CaCoO5As (C2/c) was studied in r2SCAN, where its V/N equals 11.8 A^3/atom.
Within r2SCAN, V2SiC (P63/mmc) is found to have a K0 of 220 GPa.
Within r2SCAN+rVV10, CsMgBi (P4/nmm) is found to have a magnetization M of 0.00 μB per atom.
Within HSE06, CdAlSbS (R3m) is found to have a theoretical minimum direct band gap of 1.05 eV.
SrNa3Cs4SbTe3 (C2/m) was studied in HSE06+D3, where its enthalpy of formation equals -1.12 eV per atom.
The (21-1) surface of NiRb2Te2 (C2/m) (spin-unpolarized) was studied in r2SCAN+rVV10, where its surface energy equals 0.44 J m⁻².
Within r2SCAN, InSc15Fe7SrS32 (Cm) is found to have a maximum on-site magnetic moment of 3.37 Bohr magnetons, a saturation magnetic polarisation Js of 0.04 T and a min(E_non-FM) − EFM of -10 meV per magnetic atom.
Mo9Be4Li6NaSi14N36 (Amm2) was studied in r2SCAN+rVV10, where its surface energy weighted by Wulff facet area fractions equals 1.16 J m⁻², its fractional area of the dominant set of symmetry-equivalent faces on the Wulff polyhedron equals 74 %, its flatness of the Wulff polyhedron equals 5.21, its elongation of the equilibrium crystal shape equals 1.04, its sphericity Ψ of the equilibrium particle shape equals 0.59 and its E_f of a 5 nm nanoparticle equals -1.043 eV per atom.